Calculated properties

Crystal, Space group, System, Functional, Remark, Result
(110)-oriented orthorhombic Sc3Si surface, Pnma, 8.2 Å film, r²SCAN, -, density of states within about 0.2 eV of the Fermi level 1.191 states/eV per atom
orthorhombic ZrMnZn2Cu2, Imm2, -, DFT-LDA, -, net magnetic moment 0.5 μB/atom
Au5Cu, -, "(010) slab, about 8 Å thick ({11-20} on the underlying hexagonal axes), with Ag for the outermost Au", HISS, doubtful, density of states within about 0.2 eV of the Fermi level 0.303 states/eV per atom
(100)-oriented tetragonal V3Si2 surface, P4/mbm, 6.3 Å film, DFT-LDA, -, theoretical band gap 0.0 eV
orthorhombic Li5ReN4, Pmmn, "Mo_Re, 1 in 4", HSE, -, theoretical widest gap near the Fermi level 2.779 eV; theoretical gap between filled and empty levels 1.134 eV; net spin moment of the cell 1 μB; largest spin moment on one atom 0.345 μB
monoclinic Cd5SeS2Te2, Cm, -, GGA-PBEsol, doubtful: the gap is so narrow that the bands may be inverted, mean electron effective mass 0.05 m_e
(110)-oriented tetragonal Ag2Cu7 surface, I4/mmm, 7.7 Å film, r²SCAN, -, surface energy 1.4 J/m2
trigonal Cd2HgZn3S6, P3m1, "Sb_S (next to 1 Hg and 3 Zn), 1 in 18", N12, doubtful: it includes the strain energy of another functional's geometry, substitution energy 2.4 eV
(110)-oriented tetragonal Mg4In3Ga surface, P4/mmm, 4.5 Å film, GGA-PBEsol, doubtful, density of states within about 0.2 eV of the Fermi level 0.371 states/eV per atom
trigonal InGa2AlP4, P3m1, "Sn_In, 1 in 4", HSE, -, substitution energy 1.5 eV
(101)-oriented tetragonal CaV2Ga4 surface, I4/mmm, 12.1 Å film, HISS, -, work function 4.8 eV
Ge3Si, I-42d, -, GGA-PBEsol, -, formation energy 0.0 eV/atom
rhombohedral Ba8Rh3Ag, R-3m, "neutral V_Rh, 24-atom cell", r2SCAN+SOC, -, density of states within about 0.4 eV of the Fermi level 0.673 states/eV per atom
CuAl2-type FeSn2, -, "Nb_Fe, 1 in 8", PET-OMat-S (machine-learned potential), not the ground state, substitution energy -0.1 eV
BaLaPd2Sb2, P-3m1, "Bi substituting for Sb, 1 in 8", GGA-PBEsol, -, substitution energy 0.6 eV
Zr2TiSi2, P4/mbm, -, r²SCAN, -, formation energy -0.9 eV/atom
Au6In2Sn, C2/m, -, GGA-PBEsol, without LO-TO splitting, highest zone-center phonon frequency 148 cm-1
rhombohedral ScZn3InO6, R3m, "neutral V_Zn (site 3 of 3), 33-atom cell, from the pure elements", SOGGA, doubtful: it includes the strain energy of another functional's geometry, formation energy 4.8 eV
tetragonal Fe2PdPt5, I4/mmm, -, EAM (force field), not the ground state, transverse speed of sound in a polycrystal 2.074 km/s; elastic Debye temperature 289.6 K
triclinic Ge7SbSSe6Te, P1, middle pair, HSE, -, theoretical widest gap near the Fermi level 0.571 eV; theoretical gap between filled and empty levels 0.271 eV
rhombohedral La3Pt4, R-3, -, HSE, -, density of states within about 0.4 eV of the Fermi level 0.420 states/eV per atom
(11-20)-oriented rhombohedral YScCS surface, R3m, 7.1 Å film, MACE-MPA-0 (machine-learned potential), -, surface energy 1.5 J/m2
orthorhombic YRhZn2Cd2, Imm2, -, LDA (VWN), doubtful: it includes the strain energy of another functional's geometry, energy of mixing from YRhZn4 and YRhCd4 in the F-43m structure 39.08 meV/atom
tetragonal La2Pt3NiSi4, P-4m2, "neutral Pt_La, 30-atom cell, from the pure elements", GGA-PBEsol, -, formation energy 3.8 eV
YB4, P4/mbm, "Br substituting for B (site 2 of 3), 6.25% Br", r²SCAN, -, lattice constant a 7.360 Å; lattice constant c 4.110 Å; mean distance from the doped site to its 3 nearest neighbours 2.127 Å; change in volume per atom 9.765 %
orthorhombic V5Ru, Cmmm, -, r²SCAN, -, formation energy -0.2 eV/atom
orthorhombic ScTi2NbC4, Imma, -, HSE, -, density of states within about 0.4 eV of the Fermi level 0.119 states/eV per atom
rhombohedral Pt2Ag3, R-3m, -, GGA-PBEsol, -, formation energy 0.0 eV/atom
monoclinic Pt4S2Se3Te3, Pm, "I_Te (site 2 of 3), 8.33% I", r2SCAN+D3(BJ), -, lattice constant a 5.242 Å; lattice constant b 3.811 Å; lattice constant c 13.16 Å; mean distance from the doped site to its 3 nearest neighbours 2.732 Å; change in volume per atom 1.227 %
HfZrNb2N4, P-6m2, "C substituting for N (next to 3 Nb and 3 Zr), 1 in 16", BEEF-vdW, -, density of states within about 0.4 eV of the Fermi level 0.385 states/eV per atom
monoclinic Ti4TaAl5, P2/m, -, GGA-PBEsol, -, bulk modulus 130 GPa
(11-20)-oriented rhombohedral Zr2InN surface, R-3m, 6.5 Å film, r²SCAN, -, mean distance to the nearest neighbour 2.386 Å; distance between the film's outermost nuclei 4.851 Å; shortest distance between two atoms 2.105 Å